Q: What does r²SCAN give for barium chromium arsenide (BaCr$_2$As$_2$) (I4/mmm)?
A: The total magnetic moment per atom is 0.00 Bohr magnetons per atom.

Q: What does r2SCAN+U give for tungsten molybdenum fluoride (WMoF$_6$) (R-3)?
A: The total magnetic moment per atom is 0.00 Bohr magnetons per atom.

Q: What does r²SCAN give for Sc$_2$In intermetallic (P6$_3$/mmc)?
A: The total magnetic moment per atom is 0.31 Bohr magnetons per atom.

Task: estimate the r2SCAN+U result for strontium gadolinium molybdenum oxide (Sr$_2$GdMoO$_6$) (P2$_1$/c).
Answer: total magnetic moment per atom 0.00 Bohr magnetons per atom